Computed values

compound & space group & case & functional & remark & result & lab value \\
\hline
vacancy-ordered double perovskite SnRb₂Br₆(111) slab & - & film thickness 18.4 Å & WC & doubtful: it includes the strain energy of another functional's geometry & surface formation energy 0.10 J m⁻² & - \\
Na₃PS₄(001) slab & I4̄3m & film thickness 6.9 Å & PBEsol & - & EA 3.27 eV & - \\
NiPtSi₂ & P4mm & - & r2SCAN & - & atomic volume 13.1 Å^3/atom & - \\
PdTiSi(110) slab & F4̄3m & film thickness 10.3 Å & PBE & - & EA 3.97 eV & - \\
Cd₄Mg₂Te₅S & Cm & - & PBE+D3(BJ) & - & hole effective mass (harmonic mean over directions) 0.242 m_e & - \\
3C-SiC & F-43m & - & HSE06@PBE & - & theoretical smallest direct gap 5.745 eV & smallest direct gap 5.8 eV (3C, X5v-X1c critical point transition, assigned with band calculation, reflectivity) \\
LuLa₃O₆ & P3m1 & - & PET-OMat-S (machine-learned potential) & - & atomic volume 15.6 Å^3/atom & - \\
NiPdCo & P3m1 & - & PET-OMat-S (machine-learned potential) & without LO-TO splitting & highest phonon wavenumber at q = 0 (without LO–TO splitting) 271 cm-1 & - \\
PbS & - & (001)-cut slab, ~12 Å thick, outermost Pb replaced by Sn & rev-vdW-DF2 & - & theoretical E_gap 1.15 eV & - \\
ordered Sb₂Se₀.₅Te₂.₅ & P2/m & - & PET-OMat-S+D3(BJ) (machine-learned potential) & - & atomic volume 30.9 Å^3/atom & - \\
RbCsSiAs₂ & Ima2 & - & PBEsol & - & lattice parameter a 6.401 Å; unit-cell parameter b 14.09 Å; unit-cell parameter c 7.402 Å & - \\
Ga8Se7S & P1 & - & HSE06@PBE & - & theoretical widest band gap in the vicinity of the Fermi level 1.594 eV; theoretical energy separation between the highest filled and lowest empty states 1.594 eV & - \\
AlBNSb & P3m1 & - & vdW-DF-cx & doubtful: it includes the strain energy of another functional's geometry & formation energy -0.24 eV/atom & - \\
ordered W₀.₅Mo₀.₅SSe & Pm & - & SevenNet-l3i5+D3(BJ) (machine-learned potential) & without LO-TO splitting & highest phonon wavenumber at q = 0 (without LO–TO splitting) 415 cm-1 & - \\
ordered AlAs₀.₅P₀.₅ & P4̄m2 & neutral antisite As on the P sublattice (AsP), cell size N_atoms = 32 & r2SCAN & - & theoretical widest band gap in the vicinity of the Fermi level 1.614 eV; theoretical energy separation between the highest filled and lowest empty states 1.614 eV & - \\
ZrHf₂GeSi₂N₈ & C2 & - & PBEsol & - & formation energy -1.12 eV/atom & - \\